compound, symmetry, functional, bulk modulus [GPa]
GaInS6Sc2, "R3, No. 146", SevenNet-0 (machine-learned potential), 76